eta6-Sn4Cu5 (C2) was studied in r²SCAN, where its Cu 3d orbital occupancy per atom equals 9.7, its Cu 3d-band center vs. E_F (occupied states) equals -3.63 eV, its Sn 5s orbital occupancy per atom equals 1.6, its Sn 5s-band center vs. E_F (occupied states) equals -7.43 eV, its Sn 5p orbital occupancy per atom equals 2.9 and its Sn 5p-band center vs. E_F (occupied states) equals -3.60 eV.
Within r²SCAN, In2Rh3V (P4/mmm) is found to have a V 3d orbital occupancy per atom of 3.7, a V 3d-band center vs. E_F (occupied states) of -2.36 eV, a Rh 4d orbital occupancy per atom of 8.4, a Rh 4d-band center vs. E_F (occupied states) of -2.74 eV, an In 5s orbital occupancy per atom of 1.0 and an In 5s-band center vs. E_F (occupied states) of -6.90 eV.
Within r²SCAN, Rh2Sc (Fd-3m) is found to have a Sc 3d orbital occupancy per atom of 1.7, a Sc 3d-band center vs. E_F (occupied states) of -2.37 eV, a Rh 4d orbital occupancy per atom of 8.3 and a Rh 4d-band center vs. E_F (occupied states) of -2.87 eV.
Within r²SCAN, Ag3Pd6Fe (P21/m) is found to have a Fe 3d orbital occupancy per atom of 6.3, a Fe 3d-band center vs. E_F (occupied states) of -4.11 eV, a Pd 4d orbital occupancy per atom of 9.4, a Pd 4d-band center vs. E_F (occupied states) of -2.48 eV, an Ag 4d orbital occupancy per atom of 9.8 and an Ag 4d-band center vs. E_F (occupied states) of -4.37 eV.